Simulation summary

TASK predicts that oxygen interstitial near the heterointerface of an amorphous HfO$_2$ film on amorphous InGaZn$_4$O$_7$ (0.1 Å into the amorphous InGaZn4O7 from interface 2, bonded to 2 O at charge +2, bonded to 1 Ga + 1 Hf + 1 Zn at charge -2) (remark: one site in one model; a metastable level in HSE06; the same calculation in HSE06 missed its lab check) has a (0/-1) charge transition level above the VBM of amorphous InGaZn$_4$O$_7$ of 1.07 eV.